Calculated properties

Calculations on orthorhombic Sn5PbS4Se2 (space group No. 38) with HSE06 (remark: doubtful: it includes the strain energy of another functional's geometry) yield an energy of mixing from Pb3S2Se and Sn3S2Se in the I4/mmm structure of 0.964 meV/atom.